{"formula": "the gas-phase protolysis Hf(CH3O)3F + CH3OH → Hf(CH3O)4 + HF", "xc": "transition-state theory with Eckart tunneling on PBE0-D3(BJ)//ωB97X-D3(BJ)", "remark": "the same calculation in ωB97M-V missed its lab check on rates; in ωB97M-V at 300 °C it's limited by the products' separation, so only an upper bound", "log₁₀ of the rate coefficient in cm³ molecule⁻¹ s⁻¹ at 100 °C in the high-pressure limit": -17.2, "log₁₀ of the rate coefficient in cm³ molecule⁻¹ s⁻¹ at 200 °C in the high-pressure limit": -15.9, "log₁₀ of the rate coefficient in cm³ molecule⁻¹ s⁻¹ at 300 °C in the high-pressure limit": -15.2, "log₁₀ of the rate coefficient in cm³ molecule⁻¹ s⁻¹ at 400 °C in the high-pressure limit": -14.8}
{"formula": "gas-phase addition Mo((CH3)3CN)2Cl2 + CH3OH → Mo((CH3)3CNH)((CH3)3CN)(CH3O)Cl2", "xc": "transition-state theory with Eckart tunneling on ωB97M-V//ωB97X-D3(BJ)", "remark": "not checked against measurements; may be far slower at low pressure", "log₁₀ of the rate coefficient in cm³ molecule⁻¹ s⁻¹ at 100 °C in the high-pressure limit": -20.5, "log₁₀ of the rate coefficient in cm³ molecule⁻¹ s⁻¹ at 200 °C in the high-pressure limit": -19.5, "log₁₀ of the rate coefficient in cm³ molecule⁻¹ s⁻¹ at 300 °C in the high-pressure limit": -18.7, "log₁₀ of the rate coefficient in cm³ molecule⁻¹ s⁻¹ at 400 °C in the high-pressure limit": -18.2}